DFT results

With PBEsol, we obtain for a (010) slab of monoclinic yttrium orthoniobate (YNbO4) (No. 13) (slab thickness = 10.8 Å) a mean NN distance of 1.931 Å, a film thickness (nucleus to nucleus) of 10.06 Å and a shortest nearest-neighbor distance of 1.836 Å.
With PBE, we obtain for a (010)-oriented orthorhombic WZrGe2Si2 surface (No. 38) (slab thickness = 7.1 Å) a mean NN distance of 2.609 Å, a film thickness (nucleus to nucleus) of 5.453 Å and a shortest nearest-neighbor distance of 2.518 Å.
With PBE+D3(BJ), we obtain for a free-standing 2D crystal of monoclinic SnHfS2Se2 (No. 6) (3-layer-thick film) a mean NN distance of 2.582 Å, a z_max − z_min of the atomic positions of 15.09 Å and an average layer spacing d_avg of 5.992 Å.
Calculations on a (010)-oriented monoclinic ordered Ta0.5Nb0.5Al3 surface (No. 12) (slab thickness = 5.8 Å) with PBE yield a mean NN distance of 2.714 Å, a film thickness (nucleus to nucleus) of 3.899 Å and a shortest nearest-neighbor distance of 2.679 Å.
With r2SCAN+D3(BJ), we obtain for a free-standing 2D crystal of rhombohedral PtTe (No. 166) (4-layer-thick film) a mean NN distance of 2.596 Å, a z_max − z_min of the atomic positions of 24.23 Å and an average layer spacing d_avg of 6.753 Å.
Calculations on a (100)-oriented orthorhombic nickel monosilicide surface (No. 62) (slab thickness = 10.3 Å) with PBE yield a mean NN distance of 2.285 Å, a film thickness (nucleus to nucleus) of 9.349 Å and a shortest nearest-neighbor distance of 2.246 Å.
Calculations on a (110) slab of cubic europium hexaboride (EuB6) (No. 221) (slab thickness = 14.6 Å) with PBEsol yield a mean NN distance of 1.848 Å, a film thickness (nucleus to nucleus) of 13.41 Å and a shortest nearest-neighbor distance of 1.633 Å.
With PBE, we obtain for the (100) surface of Sc3Al2N5 (C2/m) (6.9 Å film) a mean NN distance of 1.997 Å, a film thickness (nucleus to nucleus) of 6.303 Å and a shortest nearest-neighbor distance of 1.863 Å.